Q: What does DFT-LDA give for W4SSe7 (Pm) (+2.4% shear strain between [010] and [001]) (remark: doubtful)?
A: The electron effective mass is 0.44 mₑ.

Task: estimate the DFT (PBEsol) result for LaBiAl2O6 (Fm-3m).
Answer: electron effective mass 0.24 mₑ

Task: estimate the DFT (PBEsol) result for cubic Au4OS (P-43m).
Answer: electron effective mass 0.50 mₑ

Q: What does r2SCAN meta-GGA give for tetragonal CaLa2Te4 (I-42d)?
A: The electron effective mass is 0.51 mₑ.

Task: estimate the GFN1-xTB (tight binding) result for Si5GeN8 (Pm) (+1.5% biaxial strain in the (001) plane).
Answer: electron effective mass 0.96 mₑ

Q: What does DFT (PBE) give for orthorhombic LiAsCr4O8 (Imm2)?
A: The electron effective mass is 0.90 mₑ.

Q: What does DFT (PBEsol) give for tetragonal InGaAl2N4 (P-42m) (uniaxial [001] strain of +1.6%, laterally clamped)?
A: The electron effective mass is 0.20 mₑ.

Q: What does mBJ give for monoclinic In2GaAlO6 (Cm) ((100) plane strained biaxially by -3.6%, remaining dimensions unchanged)?
A: The electron effective mass is 0.37 mₑ.

Task: estimate the vdW-DF-C09 result for monoclinic AlB7N8 (Cm) (P = 2 GPa).
Answer: electron effective mass 1.78 mₑ

Q: What does r²SCAN+rVV10 give for hexagonal boron nitride (uniaxial [1-100] strain of +2%, laterally clamped)?
A: The electron effective mass is 0.53 mₑ.

Q: What does DFT (PBEsol) give for LaYNb2O8 (C2) (+2.25% shear strain between [100] and [010])?
A: The electron effective mass is 1.27 mₑ.

Task: estimate the r²SCAN+rVV10 result for trigonal Se (selenium) (P3121) ((0001)-plane biaxial strain: -1.5%).
Answer: electron effective mass 0.18 mₑ

Q: What does r2SCAN meta-GGA give for trigonal GaAl5P3As3 (P3m1)?
A: The electron effective mass is 0.34 mₑ.

Task: estimate the mBJ result for rhombohedral Mg3ZnGe2O8 (R-3m).
Answer: electron effective mass 0.39 mₑ

Q: What does GFN1-xTB (tight binding) give for GeSi9 (Imm2)?
A: The electron effective mass is 0.37 mₑ.

Q: What does DFT (PBEsol) give for trigonal ScAlN2 (P3m1) (-2.4% strain applied along the [11-20] axis) (remark: doubtful)?
A: The electron effective mass is 0.81 mₑ.

Q: What does revPBE+D3(BJ) give for trigonal AlBN2 (P-3m1) (P = 3 GPa)?
A: The electron effective mass is 0.52 mₑ.

Task: estimate the DFT (PBEsol) result for Na2H3CO4F (P21/m) (-2% biaxial strain in the (010) plane).
Answer: electron effective mass 0.59 mₑ

Task: estimate the mBJ result for tetragonal MgCr2O4 (magnesium chromite) (I41/amd) ((001)-plane biaxial strain: +2%) (remark: doubtful).
Answer: electron effective mass 1.92 mₑ

Q: What does DFT (PBEsol) give for rhombohedral K4CdAs2 (R-3m)?
A: The electron effective mass is 0.23 mₑ.

Task: estimate the RPBE result for rhombohedral PbZnS2 (R-3m) (remark: doubtful: the gap is so narrow that the bands may be inverted).
Answer: electron effective mass 0.21 mₑ

Q: What does DFT (PBEsol) give for gamma-magnesium orthosilicate (-0.8% strain applied along the [110] axis)?
A: The electron effective mass is 0.39 mₑ.

Task: estimate the r²SCAN+rVV10 result for YPb2TaO6 (Amm2).
Answer: electron effective mass 0.42 mₑ

Task: estimate the rVV10 result for hexagonal WMoTe4 (P-6m2).
Answer: electron effective mass 0.50 mₑ